## ordered Ta₀.₅Nb₀.₅Mo (space group Fm3̄m, cubic), at the lattice parameters of TaWMo₂
PET-MAD-S 1.6 (machine-learned potential) results
polycrystalline longitudinal elastic wave velocity v_l: 4.862 km/s
transverse sound velocity v_t of the polycrystalline aggregate: 2.551 km/s
Debye temperature derived from elastic moduli: 335.1 K

## half-Heusler YPdBi (space group F-43m)
PET-OMAD-S (machine-learned potential) results
polycrystalline longitudinal elastic wave velocity v_l: 3.858 km/s
transverse sound velocity v_t of the polycrystalline aggregate: 2.112 km/s
Debye temperature derived from elastic moduli: 242.2 K